DFT results

Task: estimate the optB86b-vdW result for a bismuth substitutional on tellurium (site 5 of 5) in trigonal SnZr$_{4}$Se$_{5}$Te$_{5}$ [No. 156] (site fraction 1/15).
Answer: DOS near E$_{F}$ (about ±0.4 eV) 0.345 states/eV per atom

Q: What does HSE06 give for a two-dimensional (2D) nanosheet of antimony trisulfide?
A: The electron affinity (EA) is 3.75 eV.

Q: What does PBEsol give for a nickel substitutional on zinc in kesterite CZTS (site fraction 1/4) (remark: doubtful: the moment doesn't fit the electron count, so bands are partly filled on this k-mesh)?
A: The calculated HOMO-LUMO energy gap ΔE$_{HL}$ is 0.000 eV.

Task: estimate the vdW-DF-C09 result for a sulfur substitutional on antimony in trigonal Au$_{2}$Ca$_{2}$PSb [No. 156] (site fraction 1/9) (remark: doubtful: it includes the strain energy of another functional's geometry).
Answer: energy of substitution -0.73 eV

Q: What does PBEsol give for a neutral indium self-interstitial in cubic In$_{5}$Sr [No. 216] (calculated in a cell of 24 atoms)?
A: The DOS near E$_{F}$ (about ±0.4 eV) is 0.470 states/eV per atom.

Task: estimate the mBEEF result for a neutral phosphorus-site vacancy (site 2 of 4) in monoclinic AlInPSb [No. 8] (calculated in a cell of 32 atoms) (remark: doubtful: the moment doesn't fit the electron count, so bands are partly filled on this k-mesh).
Answer: calculated HOMO-LUMO energy gap ΔE$_{HL}$ 0.000 eV

Q: What does optB86b-vdW give for a molybdenum substitutional on gallium in gallium nitride (site fraction 1/18) (remark: doubtful: the moment doesn't fit the electron count, so bands are partly filled on this k-mesh)?
A: The net spin magnetic moment per cell is 1.518 Bohr magnetons and the largest local magnetic moment (spin contribution) is 1.094 Bohr magnetons.

Task: estimate the HSE06 result for a tin substitutional on arsenic (site 3 of 5) in monoclinic Ga$_{2}$In$_{6}$As$_{5}$Sb$_{3}$ [No. 6] (site fraction 1/10).
Answer: calculated HOMO-LUMO energy gap ΔE$_{HL}$ 0.000 eV